{"compound": "Li2PdIn", "space_group": "F-43m, no. 216", "method": "HSE06", "atomic volume [Å³/atom]": 16}
{"compound": "HfCo2Ag", "space_group": "P4/mmm", "method": "PBEsol", "bulk modulus B [GPa]": 187}
{"compound": "MgZrIrCu", "space_group": "F-43m", "method": "PET-OMat-S (machine-learned potential)", "shear modulus (VRH average) [GPa]": 40.53, "Hill-averaged Young's modulus [GPa]": 110.3, "C11 [GPa]": 161.5, "C12 [GPa]": 117.8, "C44 [GPa]": 61.26, "Hill-averaged Poisson ratio": 0.361}
{"compound": "Mg4ZnO5", "space_group": "I4/m, no. 87", "system": "+1.5% biaxial strain in the (100) plane", "method": "PET-MAD-S 1.6 (machine-learned potential)", "average κL at 300 K [W/(m K)]": 12.23, "κph(300 K) perpendicular to the c axis [W/(m K)]": 11.80, "lattice thermal conductivity κL along c at 300 K [W/(m K)]": 13.11, "average κL at 300 K (isotopically pure) [W/(m K)]": 12.52}